Task: estimate the r2SCAN + Landauer transport result for the symmetric tilt grain boundary in hcp Hf with tilt axis [1-210] and grain boundary plane (30-34) (remark: this method missed its lab check; may not be converged).
Answer: ASR (area-specific resistance) 2.94 fΩ m², R̄ 61.0 % and specific Landauer conductance (per unit area) 0.2078 ×10¹⁵ S/m²

Task: estimate the r2SCAN + Landauer transport result for the (41-52) twin GB in TaN (WC prototype) (remark: this method missed its lab check on pure metals' clean boundaries; a lower structure may exist; sensitive to the cell, as the crystal has few channels).
Answer: ASR (area-specific resistance) 91.5 fΩ m², R̄ 75.5 % and specific Landauer conductance (per unit area) 0.008246 ×10¹⁵ S/m²

Task: estimate the LAK + Landauer transport result for the fcc Ir(111)/hcp Ru(0001)/fcc Ir(111) junction with 7 atomic layers of Ru (listed from the bottom up, strained by up to 0.4%, close-packed rows parallel, the two leads twinned) (remark: the same calculation in r2SCAN missed its lab check on sharp joins of pure metals; an idealized interface).
Answer: ASR (area-specific resistance) 0.496 fΩ m², R̄ 47.9 % and specific Landauer conductance (per unit area) 0.9640 ×10¹⁵ S/m²

Task: estimate the LAK + Landauer transport result for the Σ73 (11 -3 4)[11-2] symmetric tilt grain boundary in bcc Ta (remark: the same calculation in r2SCAN missed its lab check; may include another fault beside the boundary; a lower structure may exist; may depend on the cell's size).
Answer: ASR (area-specific resistance) 1.06 fΩ m², R̄ 63.8 % and specific Landauer conductance (per unit area) 0.6021 ×10¹⁵ S/m²

Task: estimate the r2SCAN + Landauer transport result for the N-terminated rock-salt TaN(111) / CsCl-type RuAl(110) junction (listed from the bottom up, matched at 12:8 surface cells, strained by up to 2.2%, each crystal's close-packed rows turned from the last one's by 8°) (remark: this method missed its lab check on sharp joins of pure metals; an idealized interface; a layer is distorted or partly rebuilt; it has moments that may be an artifact).
Answer: ASR (area-specific resistance) 10.5 fΩ m², R̄ (incident from the upper RuAl) 93.4 % and specific Landauer conductance (per unit area) 0.08969 ×10¹⁵ S/m²